crystal & system & theory & remark & result \\
\hline
H/Si(100)-(2×1) at one H per dimer atom & reaction Si-H* + GeCl4 → Si-GeCl3* + HCl, 1.18 nm² cell & r2SCAN+rVV10 & other bonds change too & newly formed Ge-Si bond length in the product 2.39 Å \\
H-precovered 4H-SiC(000$\bar{1}$) surface with bilayer steps, bare only where the reaction needs open sites & reaction GeH4(g) → GeH3* + H* (dissociative adsorption) at two neighbouring atoms of a step's edge (bare Si and bare Si), 2.62 nm² cell & r2SCAN+rVV10 & - & new Ge-Si bond length in the product 2.41 Å; new H-Si bond length in the product 1.50 Å \\